DFT-r2SCAN predicts that Ce2CuRuSi2 [P-4m2] (+1.5% biaxial strain in the (001) plane, other dimensions held) has a net magnetic moment of 0.46 μB per atom.